gaseous AuCl(CNMe) (name: chloro(methyl isocyanide)gold) was studied in r2SCAN-D4//ωB97X-D3(BJ) (remark: not checked against measurements), where its vertical ionization energy equals 9.22 eV, its adiabatic ionization energy equals 9.21 eV, its adiabatic electron affinity equals 0.73 eV and its anion vertical detachment energy equals 2.03 eV.

the gas-phase reaction Ni(dmap)2 → Ni(CH3NCH2CH(CH3)O)(dmap) + CH3 (dmap: 1-dimethylamino-2-propoxide) was studied in ωB97M-V//PBE0-D3(BJ) (remark: not checked against measurements; a ground state's spin is unsure), where its reaction enthalpy at 298 K equals 306.7 kJ/mol.

Within optB88-vdW//r2SCAN+rVV10, the reaction RuCp2 → C10H9Ru* + H* (by C-H scission, with the H going to the surface's N; RuCp2 = bis(cyclopentadienyl)ruthenium) on TiN(100) (clean surface) (1.16 nm² cell) (remark: r2SCAN+rVV10 missed its lab check on barriers) is found to have an activation barrier (from the adsorbed state) of 1.06 eV and a transition-state energy (relative to the separated reactants) of 0.31 eV.

Within HSE06, a Ta$_\text{i}$ center in m-hafnium oxide (charge 0, spin 1/2, about C1 symmetry, nucleus: Hf with 7 O at 2.12 to 2.26 Å and 1 Ta at 2.64 Å, 2.64 Å from the atom with the most spin) (remark: hardly checked against measurements for such a metal; the orbital term is left out, and may be large; the isotropic part lacks core polarization) is found to have a principal ¹⁷⁷Hf hyperfine value (smallest in size) of 64.3 MHz, a principal ¹⁷⁷Hf hyperfine value (middle in size) of 69.5 MHz and a principal ¹⁷⁷Hf hyperfine value (largest in size) of 101 MHz.

HexSH adsorbed on bare Mo(110) (coverage 0.89 per nm², reacted: split into C6H13S (on Mo) and H (on Mo), 1 S-H bond opened) was studied in r2SCAN+rVV10 (remark: this method missed its lab check; other products may be lower), where its reactive adsorption energy from the gas (negative if exothermic) equals -4.07 eV.

An O atom (bonded to 1 In, 1 Ga and 2 Zn; 3.16 Å from the defect) at interstitial H (charge -1; as a hydroxyl; nearest metals Zn at 2.2 Å, In at 2.4 Å, In at 2.6 Å, In at 2.7 Å and Ga at 3.0 Å) in amorphous indium gallium zinc oxide with an atomic ratio of In:Ga:Zn = 3:1:2 was studied in r2SCAN (remark: not checked against measurements; a learned potential made the glass; metals trap two of the electrons, and in HSE06 such forms are almost never as stable as charge +1; without the cell's charged background, about 0.2 eV higher per unit of positive charge; with the core hole its sign may differ), where its initial-state O 1s binding-energy shift (relative to its element's mean in the defect-free film) equals 0.14 eV and its initial-state O 1s binding-energy shift (relative to the same atom without the defect) equals -0.07 eV.

Within transition-state theory on r2SCAN+rVV10, tricarbonyl(trimethylenemethane)ruthenium adsorbed on a full inhibitor layer of benzaldehyde (bound by benzaldehyde → C7H5O* + ½ H2; 2.5 per nm²), less one molecule per cell, on bare (0001) face of ruthenium (1.57 nm² cell, gas at 10 Pa) (remark: not checked against measurements; it binds more strongly between the inhibitors; with estimated vibrations) is found to have a log10 of the equilibrium fractional coverage by the intact molecule, ignoring reactions (250 °C) of -6.7.

Within ωB97M-V//ωB97X-D3(BJ), the gas-phase dissociation AsFBr2 → AsFBr + Br (remark: not checked against measurements) is found to have a bond dissociation energy at 0 K of 2.60 eV.

Within r2SCAN+rVV10//rev-vdW-DF2, AlCl2F* -> AlClF* + Cl* on γ-TiAl(110) with Al termination (remark: the same calculation in rev-vdW-DF2 missed its lab check; the slab's lower magnetic state isn't used) is found to have an activation barrier from the adsorbed reactant of 0.39 eV and an energy of the transition state relative to the gas-phase reactant of -1.93 eV.

Within LDA, the perovskite phase of CaTiO$_{3}$ ((111) film clamped to the lattice of SrRuO3, space group Pc, pseudocubic axes a ≤ b ≤ c) (remark: the same calculation in r2SCAN+rVV10 missed its lab check; the cell is polar, so this may be a frozen ferroelectric's response; r2SCAN+rVV10 missed a lab check of how strain shifts anatase's soft mode) is found to have a soft-mode frequency along a of 91 cm-1, a soft-mode frequency along b of 91 cm-1, a soft-mode frequency along c of 129 cm-1, a soft-mode share of the ionic permittivity along a of 0.28, a soft-mode share of the ionic permittivity along b of 0.28 and a soft-mode share of the ionic permittivity along c of 0.67.

Within r2SCAN+rVV10, a W atom (in C6O6W; bonded to 6 C) of reacted W(CO)6 (turned into C6H2NO6W (with NH2 from the slab, on Si)) on β-Si$_{3}$N$_{4}$ (0001) facet functionalized with NH$_{2}$ at 6.0/nm² and NH at 6.0/nm² (coverage 0.67 per nm²) (remark: other products may be lower) is found to have a shortest bond length W-C of 2.02 Å, a longest bond length W-C of 2.23 Å and a height above the adsorbate-free surface's top heavy atom of 2.9 Å.

Within LAK on r2SCAN geometries, an In atom (bonded to 6 O; 3.61 Å from the defect) at an O vacancy (charge 0; the missing O was bonded to 2 In and 1 Ga; nearest metals Ga at 1.6 Å, In at 2.2 Å, In at 2.6 Å, Ga at 3.0 Å and In at 3.6 Å) in indium gallium oxide (amorphous, 3 In per 1 Ga) (remark: such values missed their lab check, which had only other elements; a learned potential made the glass) is found to have a quadrupole coupling C_Q of ¹¹⁵In of -99 MHz.